First-principles data

Q³ α-cristobalite SiO2(101) surface (4.9 SiOH nm⁻²), band of the Si-O stretch of OH bonded to Si (mixed with the bend of OH bonded to Si; motion of the slab's own bonds; the higher in wavenumber of 2 such; 3 modes per cell) at the reacting site after the step O-H* + HfCp2Me2 → O-Hf(C5H5)2Me* + CH4, 1.6 nm² cell | r2SCAN+rVV10 (remark: such values missed their lab check in r2SCAN+rVV10; the product may have lower forms) | minimum harmonic wavenumber among the band's modes 967 1/cm | highest harmonic frequency in the band 981 1/cm | harmonic vibrational wavenumber for light polarised along the surface normal 970 1/cm | infrared absorption wavenumber (harmonic approx., in-plane field) 977 1/cm